Simulation summary

formula, case, theory, remark, "ΔΔE_TS (covered − clean, each vs. gas phase) [eV]"
reaction Al(CH3)3* → Al(CH3)2* + CH3* on Al/Ni-terminated NiAl(110) precovered with 2.4 dmap per nm², "1.64 nm² cell, dmap: 1-dimethylamino-2-propoxide", optB88-vdW//rev-vdW-DF2, the same calculation in rev-vdW-DF2 missed its lab check on clean surfaces' barriers; the layer has a lower arrangement that the search missed; the saddle has no imaginary mode on a rigid slab; it binds differently on the clean surface; the clean surface's cell may differ in width, 0.46
reaction Rh(CH2CHCHCH2)(Cp)* → Rh(CH2CHCCH2)(Cp)* + H* on Rh(111) precovered with 10.2 O per nm², 1.57 nm² cell, rev-vdW-DF2, this method missed its lab check on clean surfaces' barriers; it binds differently on the clean surface, 1.79